Relaxed structures from a DFT study of these cases:
- atomic O on the Al-terminated Al3Ta(110) surface; 1.4 O atoms/nm²
- subsurface interstitial O under the Al-terminated Al3Ta(110) surface; 1.4 O atoms/nm²
- inward diffusion of O at the Al-terminated Al3Ta(110) surface; 1.4 O atoms/nm²
- outward diffusion of O at the Al-terminated Al3Ta(110) surface; 1.4 O atoms/nm²
- the transition state for diffusion of O into the Al-terminated Al3Ta(110) surface; 1.4 O atoms/nm²

They can include metastable forms, forms that only their symmetry keeps from distorting, and reference structures, such as a clean host or a free molecule. Many lattices were held, and may come from another functional. Learned potentials proposed many of the starting structures, and made any amorphous part.

A slab (42 Al, 1 O and 12 Ta atoms), relaxed in rev-vdW-DF2 with the first 18 atoms held:
55
Lattice="8.5481 0 0 -4.2741 8.1571 0 0 0 24.4" pbc="T T F"
Al 2.137 1.359 5.5
Al 6.411 1.359 5.5
Al -2.137 4.079 5.5
Al 2.137 4.079 5.5
Al -2.137 6.798 5.5
Al 2.137 6.798 5.5
Ta 0 0 6.859
Al 4.274 0 6.859
Al 0 2.719 6.859
Ta 4.274 2.719 6.859
Ta 0 5.438 6.859
Al 4.274 5.438 6.859
Al 2.137 1.359 8.219
Al 6.411 1.359 8.219
Al -2.137 4.079 8.219
Al 2.137 4.079 8.219
Al -2.137 6.798 8.219
Al 2.137 6.798 8.219
Ta 4.324 0 9.589
Al 8.546 0 9.633
Al 4.306 2.71 9.587
Ta -0.037 2.771 9.615
Al 0.032 5.448 9.587
Ta 4.237 5.386 9.615
Al 2.197 1.56 10.905
Al -2.077 6.598 10.905
O 1.317 0 10.969
Al 6.405 1.343 10.978
Al 6.374 4.011 10.98
Al 2.1 4.146 10.98
Al 2.131 6.814 10.978
Al -0.007 2.72 12.348
Ta 4.213 2.716 12.341
Ta -0.061 5.441 12.341
Al 4.267 5.437 12.348
Al 4.235 0 12.35
Ta 8.446 0 12.53
Al 2.086 1.36 13.729
Al 6.327 1.388 13.696
Al 2.088 4.079 13.697
Al 6.362 4.079 13.697
Al -2.188 6.798 13.729
Al 2.053 6.77 13.696
Ta 4.226 0 15.088
Ta -0.069 2.71 15.079
Ta 4.205 5.448 15.079
Al 4.197 2.726 15.294
Al -0.077 5.432 15.294
Al 8.487 0 15.392
Al 6.334 1.372 16.334
Al 2.065 4.077 16.34
Al 6.339 4.08 16.341
Al 2.06 6.785 16.334
Al 2.085 1.361 16.362
Al -2.189 6.796 16.362
